Calculated properties

Pt (platinum) (space group Fm$\bar{3}$m), loosely packed step along the [11$\bar{2}$] direction on the (111) facet, non-reconstructed (465) vicinal slab, 1 ML step height, 13.8 Å terrace width by LDA on rescaled PBEsol geometries (remark: the same calculation in r2SCAN+rVV10 missed its lab check) → step formation energy E$_{step}$ per unit cell along the step 756 meV, E$_{step}$ per unit length 158.2 meV/Å